First-principles data

1. ZrSi2 [Fddd], (001) surface, 11.2 Å film: PBEsol calculated band gap Eg 0.00 eV; vs experiment: bulk ZrSi2 (Cmcm): band gap = 0 eV (metallic, no gap)
2. rock-salt HfC [No. 225], (001) slab, 18.4 Å slab: WC (remark: doubtful: it includes the strain energy of another functional's geometry) E_surf 2.01 J/m2; vs experiment: HfC (phase not stated): mean surface energy = 1.825 J/m² (1773 K, multiphase equilibrium)
3. Ge7C [P-43m], O substituting for C, 1 in 4: GFN1-xTB (tight binding) near-Fermi-level density of states (DOS, window half-width ≈ 0.4 eV) 0.187 states/eV per atom
4. rhombohedral In2CTe [No. 160]: PBE ΔEf 0.47 eV per atom
5. VWN2 [Imm2], (100) surface, 5.7 Å film: PBE E_vac − EF 4.44 eV
6. 1T-CrTe2 [No. 164]: LDA (VWN) near-Fermi-level density of states (DOS, window half-width ≈ 0.2 eV) 0.531 states/eV per atom, mean Fermi speed 4.904 10⁵ m/s, DOS spin polarization near EF 53.08 %, maximum site-projected spin moment 2.593 Bohr magnetons
7. rhombohedral Li2HCl [No. 166], (10-10) slab, 6.7 Å slab: r2SCAN CBM depth below vacuum 1.42 eV
8. tetragonal BaTiO3 [No. 99], neutral Vac_O center (2-fold site), pure-element reservoirs, 40-atom supercell: r2SCAN (remark: doubtful: it includes the strain energy of another functional's geometry) defect formation enthalpy ΔHf 5.69 eV
9. B20 RuGe [P213], (001) surface, 9.7 Å film: PBE E_vac − EF 4.56 eV
10. rhombohedral Ni2Cu5 [No. 166], (11-20) slab, 5.1 Å slab: PET-OMat-S (machine-learned potential) E_surf 1.95 J/m2
11. MnP-type VAs [Pnma], (001) surface, 6.3 Å film: PET-OMAD-S (machine-learned potential) E_surf 1.73 J/m2
12. monoclinic Ti2GeO6 [No. 5]: rigid-ion Morse (force field) (remark: doubtful) incompressibility 97 GPa